DFT results

* cubic magnesium oxide (MgO) (space group Fm3̄m), primary knock-on oxygen atom, bonded to 6 Mg, 184-atom cell at 0 K, kicked along [-0.38 0.53 1], 33° from pointing at a bonded neighbour, on a line that passes 1.1 Å from the Mg atom 1.8 Å ahead, one trajectory after a recoil of 35.7 eV: r2SCAN molecular dynamics number of vacant Mg sites left 0.00, number of vacant O sites left 1, number of atoms left out of place (interstitial, shifted or on another element's site) 2, number of atoms that took a like atom's site 1, final distance of the struck atom from its site 2.9 Å